Simulation summary

- Zr₅Ge₂Sb (#140): r2SCAN elastic modulus c11 244 GPa, elastic modulus c12 67.8 GPa, elastic modulus c13 85.3 GPa, elastic modulus c33 172 GPa, elastic modulus c44 75.5 GPa, elastic modulus c66 76.9 GPa
- CuKCs₂Cl₆ (#225): HSE06 calculated smallest valence-to-conduction band separation at the same k-point 1.93 eV
- La₈GeSe₄S₃ (#166): r2SCAN+rVV10 unscreened Drude plasma frequency ħω_p 3.36 eV, lowest unscreened intraband plasma energy over electric-field directions 2.75 eV, lowest plasmon energy 11.62 eV, total solar absorptance of an opaque surface 53 %, visible light transmission (VLT) through a 10 nm film 64 %, energy width ΔE of the hyperbolic window 0.00 eV
- ZrRh5In4 (P4/mmm): r2SCAN ⟨ε_2^inter⟩ (800–2500 nm) 28